Calculated properties

Task: estimate the r2SCAN+rVV10 result for the etch step (*Si)2(*SiCl)SnCl + Cl2(g) → (*Si)(*SiCl)SnCl2 + *SiCl (Cl2 breaking the Sn-Si back bond; Sn in place of the reacting Si atom) on Si(100)-(2×1), with one Cl on each dimer atom (1.18 nm² cell).
Answer: d(Sn–Cl) of the new bond in the product 2.35 Å and d(Si–Cl) of the new bond in the product 2.11 Å